When Al3GaC3 (Pm, no. 6) is calculated with r2SCAN0 (remark: doubtful: it includes the strain energy of another functional's geometry), the formation energy referenced to the R-3m phases of Al4C3 and Ga4C3 is 4.679 meV/atom. When Al3Ga5C6 (Pm) is calculated with LAK (remark: doubtful: it includes the strain energy of another functional's geometry), the formation energy referenced to the R-3m phases of Al4C3 and Ga4C3 is 13.15 meV/atom.